We ran ωB97X-V on the transition state of the gas-phase protolysis W(CH3O)Cl5 + CH3OH → W(CH3O)2Cl4 + HCl (singlet path) and found that its length of the W-Cl bond being cleaved is 3.12 angstrom, its breaking-bond W-Cl MBO is 0.40, its length of the H-O bond being cleaved is 1.07 angstrom, its breaking-bond H-O MBO is 0.64, its interatomic distance R(W-O) of the incipient bond is 2.13 angstrom and its Mayer's bond order for the nascent tungsten-oxygen bond is 0.56.